DFT results

compound  symmetry  system  functional  remark  ΔE_sub [eV]
Ti2TaWN4  P3m1  O substituting for N (next to 3 Ti and 3 W), 1 in 16  MS2  doubtful: it includes the strain energy of another functional's geometry  -0.78
Pb5SSe4  C2/m, monoclinic  Ga_Pb defect (site 1 of 3), substituted fraction x = 1/15  DFT-r2SCAN  -  1.25
A15 triniobium germanide  Pm-3n, cubic  Bi_Ge defect, substituted fraction x = 1/8  DFT-PBE  -  1.35
KTiPBr2  P-6m2, hexagonal  Sn_P defect, substituted fraction x = 1/7  DFT-r2SCAN  -  0.69
lead zirconate titanate 50/50  Pmm2, orthorhombic  In_Pb defect, substituted fraction x = 1/8  DFT-PBEsol  -  1.13
orthorhombic perovskite lanthanum scandium oxide  -  Sr_La defect, substituted fraction x = 1/8  r2SCAN+rVV10+SOC  doubtful: it includes the strain energy of another functional's geometry  4.04
In4AsP3  P-43m, cubic  Si_P defect, substituted fraction x = 1/12  PET-MAD-S 1.6 (machine-learned potential)  -  1.60
CdBeSeTe  P3m1, trigonal  Bi_Se defect, substituted fraction x = 1/9  DFT-PBE  -  2.88
ZrTi2N3  I4/mmm  V substituting for Ti, 1 in 10  DFT-r2SCAN  doubtful  1.29
Ti3CN2  P-3m1, trigonal  S_N defect, substituted fraction x = 1/8  DFT-PBE  -  2.44
HfZrSe4  P-3m1, trigonal  P_Se defect (site 4 of 4), substituted fraction x = 1/24  DFT-PBEsol  doubtful: it includes the strain energy of another functional's geometry  1.73
indium mononitride  -  Si_N defect, substituted fraction x = 1/18  DFT-PBE  doubtful: it includes the strain energy of another functional's geometry  2.81
Si4GeC3  P-43m  N substituting for Ge, 1 in 4  DFT-PBE  -  -4.39
HfTi3O8  C222, orthorhombic  N_O defect (site 2 of 3), substituted fraction x = 1/24  MACE-MPA-0 (machine-learned potential)  -  4.12
Hf2Zr3S10  -  P_S defect (site 2 of 5) in a sheet, substituted fraction x = 1/20  DFT-r2SCAN  -  3.12
K3Au3Sb2  R-3m, rhombohedral  Se_Sb defect, substituted fraction x = 1/8  revTPSS  doubtful: it includes the strain energy of another functional's geometry  -0.08
RhPtO4  Cmmm  Bi substituting for Rh, 1 in 4  PET-MAD-S 1.6 (machine-learned potential)  -  0.12
RhCo3Si4  R3  Ga substituting for Si (next to 6 Co, 1 Rh and 6 Si), 1 in 16  DFT-PBE  -  0.56
ScYN2  P3m1  Cd substituting for Sc (site 2 of 3), 1 in 9  DFT-r2SCAN  doubtful: it includes the strain energy of another functional's geometry  6.18
WSiC2  P3m1, trigonal  Nb_W defect (site 1 of 2), substituted fraction x = 1/8  DFT (LDA)  doubtful: it includes the strain energy of another functional's geometry  -0.60
Mg2AlN2I  I-4m2  Ga substituting for Mg (4-fold site), 1 in 10  SevenNet-0 (machine-learned potential)  -  0.35
MgZn3S3Te  P3m1  P substituting for Te, 1 in 4  r2SCAN+D3(BJ)-ATM  doubtful: it includes the strain energy of another functional's geometry  0.52
Ga4Se3S  P3m1  Ge substituting for Ga (site 1 of 4), 1 in 16  DFT (LDA)  doubtful: it includes the strain energy of another functional's geometry  1.67
tetragonal perovskite potassium metaniobate  -  Ba_K defect, substituted fraction x = 1/8  DFT-r2SCAN  doubtful  -2.25